ZnInP (No. 166)
functional: r2SCAN
computed energy gap: 0.00 eV

CaBi (C2/m)
functional: r2SCAN+rVV10
CIE L*: 73
color coordinate a*: -1
colour coordinate b*: -2
C*ab: 2

CsTlRhF₆ (No. 149)
functional: r2SCAN
effective mass of electrons: 50.00 m_e

Li₅PtO₄ (No. 2)
functional: r2SCAN shifted to the HSE06 gap
refractive index (589 nm, nearly ⊥ ab plane): 2.10
refractive index at 589 nm for light polarized at 35° to a: 1.55
refractive index for 589 nm light polarised at an angle of 43° to the b-axis: 1.89

SrCrSn₂F₈ (No. 47)
functional: r2SCAN+U
electron effective mass along a: 1.5 m_e
electron effective mass along c: 8.0 m_e
electron effective mass along the b axis: 12 m_e

SrBiPaO₂ (No. 107)
functional: r2SCAN
effective mass of electrons: 2.90 m_e

Au₂SnBi (No. 59)
functional: r2SCAN+rVV10
C44: 23.2 GPa
C55: 10.2 GPa
C66: 27.7 GPa

LaMgCu₂Ga₂ (No. 164)
functional: r2SCAN
mean atoms-in-molecules (AIM) charge on La: 1.48 e
mean atoms-in-molecules (AIM) charge on Mg: 1.58 e
mean atoms-in-molecules (AIM) charge on Cu: -0.83 e
mean atoms-in-molecules (AIM) charge on Ga: -0.70 e

Na₄SeS (No. 141)
functional: r2SCAN+rVV10
nearest-neighbour Na–S distance: 2.83 Å
nearest-neighbour Na–Se distance: 2.90 Å

Y₄AlSe₃ (No. 221)
functional: r2SCAN
orbital-resolved DOS at EF for Y 4d (eV⁻¹ per Y atom): 0.47
orbital-resolved DOS at EF for Al 3p (eV⁻¹ per Al atom): 0.26
orbital-resolved DOS at EF for Se 4p (eV⁻¹ per Se atom): 0.046

C₂₄H₃₂N₂O₄ (No. 2)
functional: r2SCAN+rVV10
2p-projected electron count per N site in the occupied bands: 3.0
normalized first moment of the occupied N 2p projected density of states about the VBM: -5.36 eV

HfZr2Zn2 (P4/mbm)
functional: r2SCAN
remark: metallic, and in good metals electrons carry most of the heat
K/G: 2.36
longitudinal sound velocity vL: 4.56 km/s
transverse acoustic velocity: 2.38 km/s
average elastic wave velocity vm: 2.66 km/s
characteristic Debye temperature Θ: 294 K
κL,min: 0.71 W/m-K

Ba₁₂MgAu₆ (No. 204)
functional: r2SCAN
electronic density of states N(EF) with SO coupling: 0.91 per eV per atom

Sr₂SnGeTe₅ (No. 36)
functional: r2SCAN+rVV10
formation enthalpy: -0.97 eV/atom

NaBaIrF₆ (No. 149)
functional: r2SCAN + SOC
spin-orbit splitting energy Δ0 of the valence band: 0.76 eV
VB spin splitting: 47 meV
CB spin splitting: 41 meV

CsTlSbF₅ (No. 63)
functional: r2SCAN shifted to the HSE06 gap
refractive index na at 589 nm: 1.73
b-axis refractive index at 589 nm: 1.68
c-axis refractive index at 589 nm: 1.71